Computed values

Q: What does r2SCAN give for CdAg4Si2S7 (Cc)?
A: The energy of the cheapest swap of two unlike atoms is 0.01 eV.

Task: estimate the r2SCAN result for erbium copper tungsten oxide (ErCuW2O8) (P2/c).
Answer: electronic permittivity by r2SCAN 6.33

Q: What does r2SCAN give for neodymium iridium silicide (NdIrSi3) (I4mm) (remark: 4f levels left out)?
A: The calculated band gap is 0.00 eV.

Task: estimate the r2SCAN+rVV10 result for Rb2Zn3F8 (C2/m).
Answer: magnetic moment 0.00 μB per atom